{"formula": "tricarbonyl(1,3-cyclohexadiene)ruthenium adsorbed on Si(100)-(2×1), with one Cl on each dimer atom", "case": "coverage 0.85 per nm², intact", "xc": "r2SCAN+rVV10", "remark": "not checked against measurements", "adsorption energy (negative if bound) [eV]": -0.47}
{"formula": "ZnMe2 adsorbed on hydroxylated α-Al2O3(0001), with 15.3 bridging OH per nm²", "case": "coverage 0.73 per nm², intact", "xc": "ωB97M-V//r2SCAN+rVV10", "remark": "not checked against measurements", "adsorption energy (negative if bound) [eV]": -0.78}
{"formula": "CF₃COOH adsorbed on the α-cristobalite SiO₂ (101) surface (4.9 single silanols nm⁻²)", "case": "coverage 0.61 per nm², intact", "xc": "RPBE-D3//r2SCAN+rVV10", "remark": "the same calculation in r2SCAN+rVV10 missed its lab check", "adsorption energy (negative if bound) [eV]": -0.68}
{"formula": "C₂H₂ on CO-precovered Rh(111) (6.0 CO/nm²)", "case": "1.01 nm² cell", "xc": "rev-vdW-DF2", "remark": "this method missed its lab check on clean surfaces", "adsorption energy (negative if bound) [eV]": -2.83, "change in adsorption energy from the clean surface (positive if weaker) [eV]": 0.03}
{"formula": "hexafluoroacetylacetone (enol) adsorbed on bare Ge(100), with buckled dimers (p(2×2))", "case": "coverage 0.78 per nm², intact", "xc": "ωB97M-V//r2SCAN+rVV10", "remark": "the same calculation in r2SCAN+rVV10 missed its lab check", "adsorption energy (negative if bound) [eV]": -2.22}
{"formula": "c-CH(CH₂CH₃)CH₂CH₂CH₂CH₂/Ru(101̄5)", "xc": "r2SCAN+rVV10//rev-vdW-DF2", "remark": "the same calculation in rev-vdW-DF2 missed its lab check", "adsorption energy (negative if bound) [eV]": -1.38, "formation energy (against CH4(g) and H2(g)) [eV]": 3.89}
{"formula": "Zr(NEtMe)4 adsorbed on hydroxylated monoclinic ZrO2(-111), with 4.5 bridging OH per nm²", "case": "coverage 0.75 per nm², intact", "xc": "HSE06-D3//r2SCAN+rVV10", "remark": "not checked against measurements; a bond of the surface opens", "adsorption energy (negative if bound) [eV]": -2.49}
{"formula": "CH₂CCH₂/Cu(111) adsorption system", "xc": "optB88-vdW//rev-vdW-DF2", "remark": "the same calculation in rev-vdW-DF2 missed its lab check", "adsorption energy (negative if bound) [eV]": -0.58, "formation energy (against CH4(g) and H2(g)) [eV]": 4.07}
{"formula": "CO₂ on C/Mo(110) at an C precoverage of 5.3 atoms/nm²", "case": "1.12 nm² cell", "xc": "r2SCAN+rVV10//rev-vdW-DF2", "remark": "the same calculation in rev-vdW-DF2 missed its lab check on clean surfaces; the surface itself rearranges; the layer has a lower arrangement that the search missed", "adsorption energy (negative if bound) [eV]": -2.37, "change in adsorption energy from the clean surface (positive if weaker) [eV]": -0.60}
{"formula": "InCp adsorbed on bare β-Ga2O3(010)", "case": "coverage 0.73 per nm², intact", "xc": "HSE06-D3//r2SCAN+rVV10", "remark": "not checked against measurements; partly dissociated, with a bond stretched by over 18%; the surface is metastable, as it has a lower form", "adsorption energy (negative if bound) [eV]": -2.40}
{"formula": "Al(N(CH3)2)Br2 adsorbed on Al-terminated γ-TiAl(110)", "xc": "rev-vdW-DF2", "remark": "this method missed its lab check", "adsorption energy (negative if bound) [eV]": -2.52, "formation energy (against Al(s), HBr(g), CH4(g), NH3(g) and H2(g)) [eV]": -3.04}
{"formula": "NH₃ on AlN(101̄0) with NH₂ on all top Al sites and H on all top N sites, one per site", "case": "coverage 1.08 per nm², intact", "xc": "RPBE-D3//r2SCAN+rVV10", "remark": "not checked against measurements", "adsorption energy (negative if bound) [eV]": -0.34}
{"formula": "H₂ adsorbed on the O-precovered (14.5 nm⁻²), Si-terminated (112) surface of tetragonal MoSi₂", "case": "1.24 nm² cell", "xc": "optB88-vdW//rev-vdW-DF2", "remark": "the same calculation in rev-vdW-DF2 missed its lab check on clean surfaces; the surface itself rearranges; the layer has a lower arrangement that the search missed; may include a further rebuilding of the surface", "adsorption energy (negative if bound) [eV]": -0.12, "change in adsorption energy from the clean surface (positive if weaker) [eV]": -0.04}
{"formula": "AlEt3 adsorbed on amorphous HfO2 with 6.7 OH per nm²", "case": "coverage 0.84 per nm², intact", "xc": "HSE06-D3//r2SCAN+rVV10", "remark": "not checked against measurements; one small patch, and a learned potential made the glass; counts from the monomer, though the vapour can be largely dimers", "adsorption energy (negative if bound) [eV]": -2.13}
{"formula": "SiF(CH3)3 adsorbed on Pt(111)", "xc": "r2SCAN+rVV10//rev-vdW-DF2", "remark": "the same calculation in rev-vdW-DF2 missed its lab check", "adsorption energy (negative if bound) [eV]": -0.61, "formation energy (against CH4(g), SiH4(g), HF(g) and H2(g)) [eV]": -1.35}
{"formula": "SiMe3Cl adsorbed on β-Si3N4(0001) with 6.0 NH2 and 6.0 NH per nm²", "case": "coverage 0.67 per nm², intact", "xc": "r2SCAN+rVV10", "remark": "not checked against measurements", "adsorption energy (negative if bound) [eV]": -0.44}
{"formula": "AlMe3 adsorbed on a free monolayer of MoS2", "case": "coverage 0.72 per nm², intact", "xc": "ωB97M-V//r2SCAN+rVV10", "remark": "not checked against measurements; counts from the monomer, though the vapour can be largely dimers", "adsorption energy (negative if bound) [eV]": -0.61}
{"formula": "adsorbed TMA on clean niobium (110)", "case": "coverage 0.81 per nm², intact", "xc": "rev-vdW-DF2", "remark": "the same calculation in r2SCAN+rVV10 missed its lab check; counts from the monomer, though the vapour can be largely dimers; at best metastable, as a reacted form is lower in r2SCAN+rVV10", "adsorption energy (negative if bound) [eV]": -1.90}
{"formula": "cod adsorbed on Ir(111)", "case": "cod: 1,5-cyclooctadiene", "xc": "optB88-vdW//rev-vdW-DF2", "remark": "the same calculation in rev-vdW-DF2 missed its lab check", "adsorption energy (negative if bound) [eV]": -1.95, "formation energy (against CH4(g) and H2(g)) [eV]": 6.17}
{"formula": "AlCl₃ on GaN(101̄0) with OH on all top Ga sites and H on all top N sites, one per site", "case": "coverage 1.01 per nm², intact", "xc": "ωB97M-V//r2SCAN+rVV10", "remark": "not checked against measurements; counts from the monomer, though the vapour can be largely dimers; at best metastable, as a reacted form is lower in r2SCAN+rVV10", "adsorption energy (negative if bound) [eV]": -2.40}
{"formula": "AlF₃ on the Al-terminated (110) surface of Al₃Ta", "xc": "optB88-vdW//rev-vdW-DF2", "remark": "the same calculation in rev-vdW-DF2 missed its lab check", "adsorption energy (negative if bound) [eV]": -2.41, "formation energy (against Al(s), HF(g) and H2(g)) [eV]": -6.48}
{"formula": "adsorbed S atom on the bare (100) surface of TiN", "case": "coverage 0.86 per nm²", "xc": "RPBE", "remark": "the same calculation in r2SCAN+rVV10 missed its lab check; a bond of the surface opens", "adsorption energy (negative if bound) [eV]": -3.70}
{"formula": "iPrOH adsorbed on bare MgO(100)", "case": "coverage 0.71 per nm², intact", "xc": "RPBE-D3//r2SCAN+rVV10", "adsorption energy (negative if bound) [eV]": -0.78}
{"formula": "adsorbed SiH₄ on the Si₀.₅Ge₀.₅(100)-2×1 surface with singly Cl-terminated dimers (one Cl per dimer atom)", "case": "coverage 0.82 per nm², intact", "xc": "HSE06-D3//r2SCAN+rVV10", "remark": "not checked against measurements; one random arrangement of the alloy", "adsorption energy (negative if bound) [eV]": -0.18}
{"formula": "O₂ over chlorinated rutile TiO₂(110) bearing Cl at 2.6 nm⁻² in terminal and 2.6 nm⁻² in bridging sites", "case": "coverage 0.87 per nm², intact", "xc": "RPBE-D3//r2SCAN+rVV10", "remark": "not checked against measurements; depends on the slab's thickness", "adsorption energy (negative if bound) [eV]": -0.08}
{"formula": "SiH(NMe2)3 adsorbed on bare CoSi2(111), ending in a Si-Co-Si trilayer", "case": "coverage 0.91 per nm², intact", "xc": "r2SCAN+rVV10", "remark": "not checked against measurements; at best metastable, as a reacted form is lower in r2SCAN+rVV10", "adsorption energy (negative if bound) [eV]": -1.39}
{"formula": "Mo(N(CH3)2)4 adsorbed on Mo/N-terminated β-Mo2N(001)", "xc": "rev-vdW-DF2", "remark": "this method missed its lab check", "adsorption energy (negative if bound) [eV]": -4.03, "formation energy (against Mo(s), CH4(g), NH3(g) and H2(g)) [eV]": 5.17}
{"formula": "HCN/Co(0001) adsorption system", "xc": "r2SCAN+rVV10//rev-vdW-DF2", "remark": "the same calculation in rev-vdW-DF2 missed its lab check", "adsorption energy (negative if bound) [eV]": -2.08, "formation energy (against CH4(g), NH3(g) and H2(g)) [eV]": 1.50}
{"formula": "AlH₂I adsorbed on Al₃Sc(111) exposing both Al and Sc atoms", "xc": "rev-vdW-DF2", "remark": "this method missed its lab check; some starts fell apart, so it may be short-lived", "adsorption energy (negative if bound) [eV]": -1.91, "formation energy (against Al(s), HI(g) and H2(g)) [eV]": -1.96}